DFT results

With RPBE on rescaled r²SCAN geometries, we obtain for I_i in copper dialuminide in I4/mcm (lowest-energy site, I referenced to gas-phase I2) (remark: not checked against measurements; the small cell strains the interstitial, raising its energy) a heat of solution without zero-point correction of 3.99 eV and an energy of solution corrected for zero-point vibrations using r2SCAN frequencies of 4.00 eV.